* ZnO (F-43m), +2% biaxial strain in the (111) plane: r2SCAN meta-GGA energy relative to the unstrained cell 7.372 meV/atom, mean in-plane stress, positive in tension 5.019 GPa